Simulation summary

| compound | symmetry | functional | average volume per atom [Å3/atom] |
|---|---|---|---|
| BeCdZn2Te4 | Cm | PBEsol | 27.8 |
| Pt3Au6ZnHg2 | Cmm2 | BEEF-vdW | 18.3 |